Compound  Symmetry  Method  Remark  ΔH_mix relative to Ba2LaNbO6 (C2/m) and Ca2LaNbO6 (C2/m) [meV/atom]
BaCa3La2Nb2O12  Pm  BLYP  doubtful: it includes the strain energy of another functional's geometry  20.62